Computed values

We ran r²SCAN-L on PtAg$_3$ [Pm-3m] ([001]–[110] shear strain: +2.4%) and found that its density of states within about 0.2 eV of the Fermi energy is 0.257 states/eV per atom, its average band velocity magnitude at E$_F$ is 9.331 10⁵ m/s, its energy relative to the unstrained structure is 1.376 meV/atom and its shear stress component is 1.184 GPa.

We ran r²SCAN+rVV10 on RuCoGe₂Si₂ [R-3m] and found that its density of states within about 0.2 eV of the Fermi energy is 0.303 states/eV per atom.

We ran HSE06 on SnReS4 [C2/m] and found that its density of states within about 0.2 eV of the Fermi energy is 0.141 states/eV per atom, its spin polarization ratio near the Fermi energy is 54.32 % and its maximum local spin moment is 2.023 Bohr magnetons.

We ran WC on La$_2$Zn$_5$Ga$_3$ [P-4m2] (remark: doubtful) and found that its density of states within about 0.2 eV of the Fermi energy is 0.366 states/eV per atom.

We ran LDA on Zr2FeSi2 [C2/m] (-0.5% uniaxial strain along [001]) and found that its density of states within about 0.2 eV of the Fermi energy is 0.559 states/eV per atom.

We ran PBEsol on Sc3Te2S2 [C2/m] and found that its density of states within about 0.2 eV of the Fermi energy is 0.471 states/eV per atom.

When TiGa$_7$ [Fm-3m] ((001) biaxial strain, ε = +1%) is calculated with PBEsol, the density of states within about 0.2 eV of the Fermi energy is 0.537 states/eV per atom, the energy relative to the unstrained structure is 1.296 meV/atom and the mean in-plane normal stress in the tension-positive convention is 1.181 GPa.

When V$_2$Rh$_3$Pt [Cmmm] ([010]–[001] shear strain: +1.5%) is calculated with PBEsol, the density of states within about 0.2 eV of the Fermi energy is 0.973 states/eV per atom, the energy relative to the unstrained structure is 1.396 meV/atom and the shear stress component is 2.219 GPa.

We ran AM05 on HfZrIr$_6$B [F-43m] ((001) biaxial strain, ε = +3%) and found that its density of states within about 0.2 eV of the Fermi energy is 0.424 states/eV per atom.

We ran PBEsol on Ce$_2$AgAuSn$_2$ [P3m1] (at the lattice parameters of Ce$_2$AgAuGe$_2$) and found that its density of states within about 0.2 eV of the Fermi energy is 2.621 states/eV per atom, its spin polarization ratio near the Fermi energy is 82.54 % and its maximum local spin moment is 0.734 Bohr magnetons.

When TaAg [P4/mmm] is calculated with HSE06, the density of states within about 0.2 eV of the Fermi energy is 0.637 states/eV per atom, the average band velocity magnitude at E$_F$ is 6.892 10⁵ m/s, the G$_{Hill}$ is 52.29 GPa, the Young's modulus E in the Hill approximation is 141.8 GPa, the stiffness matrix element C11 is 268.1 GPa and the stiffness matrix element C12 is 106.2 GPa.

We ran PBEsol on Ti$_5$ZnSn$_2$ [I4/mmm] and found that its density of states within about 0.2 eV of the Fermi energy is 1.036 states/eV per atom.

We ran r2SCAN on NbGe$_2$O$_6$ [P-31m] (remark: doubtful: a missing or small moment may come from starting with too little spin, or none) and found that its density of states within about 0.2 eV of the Fermi energy is 0.380 states/eV per atom, its G$_{Hill}$ is 126.7 GPa, its Young's modulus E in the Hill approximation is 324.9 GPa, its stiffness matrix element C11 is 426.9 GPa, its stiffness matrix element C12 is 187.8 GPa and its stiffness matrix element C13 is 169.4 GPa.

We ran BEEF-vdW on Mn$_2$FeCoC$_4$ [I-4] and found that its density of states within about 0.2 eV of the Fermi energy is 0.410 states/eV per atom, its spin polarization ratio near the Fermi energy is -87.38 % and its maximum local spin moment is 0.791 Bohr magnetons.

When NbAu$_2$ [P6/mmm] ((11-20) biaxial strain, ε = -1.5%) is calculated with r2SCAN, the density of states within about 0.2 eV of the Fermi energy is 0.294 states/eV per atom, the energy relative to the unstrained structure is 9.407 meV/atom and the mean in-plane normal stress in the tension-positive convention is -5.946 GPa.

We ran LDA on CrMn2AlB4 [Pmmm] and found that its density of states within about 0.2 eV of the Fermi energy is 0.689 states/eV per atom.

We ran r2SCAN on Hf$_2$V$_3$Rh [R-3m] and found that its density of states within about 0.2 eV of the Fermi energy is 0.547 states/eV per atom.

We ran WC on TiNb$_2$Pt$_4$Al [R-3m] and found that its density of states within about 0.2 eV of the Fermi energy is 0.766 states/eV per atom.

When In$_2$BSbAs$_2$ [Imm2] (ε_[100] = -0.5%, uniaxial) is calculated with PBEsol, the density of states within about 0.2 eV of the Fermi energy is 0.154 states/eV per atom, the energy relative to the unstrained structure is 0.165 meV/atom and the axial stress under uniaxial loading (tensile positive) is -0.285 GPa.

We ran r2SCAN on Cr$_5$Ir [P4/mmm] ((001) biaxial strain, ε = -3%) (remark: doubtful) and found that its density of states within about 0.2 eV of the Fermi energy is 0.703 states/eV per atom, its spin polarization ratio near the Fermi energy is 20.05 % and its maximum local spin moment is 1.854 Bohr magnetons.

We ran r2SCAN on CaGe$_2$P$_2$ [R-3m] ((0001) biaxial strain, ε = -1.6%) and found that its density of states within about 0.2 eV of the Fermi energy is 0.081 states/eV per atom, its energy relative to the unstrained structure is 5.654 meV/atom and its mean in-plane normal stress in the tension-positive convention is -2.658 GPa.

We ran LDA on NiPd$_2$Sn$_4$ [Cm] ((010) biaxial strain, ε = -4.5%) and found that its density of states within about 0.2 eV of the Fermi energy is 0.397 states/eV per atom.

When Ni5GaP [P4/mmm] is calculated with optB88-vdW, the density of states within about 0.2 eV of the Fermi energy is 0.200 states/eV per atom.

We ran revTPSS on CrRu$_2$ [C2/m] ((001) biaxial strain, ε = +2.4%) and found that its density of states within about 0.2 eV of the Fermi energy is 1.065 states/eV per atom.